BLYP run on beta-Ga2Se3(010) surface [No. 9], 18.0 Å thick finished: electron affinity = 4.1 eV
vdW-DF2 run on TaNbO5 [No. 6], O-site Cl (next to 2 Ta), 1/20 substitution finished: calculated largest energy gap near the Fermi level = 1.918 eV, calculated gap between the highest occupied and lowest unoccupied levels = 0.000 eV